Computed values

- the gas-phase ion-pair formation e⁻ + AgH → Ag⁺ + H⁻ + e⁻: CCSD(T)//ωB97X-D3(BJ) (remark: not checked against measurements) thermochemical threshold E_th(0 K) 9.13 eV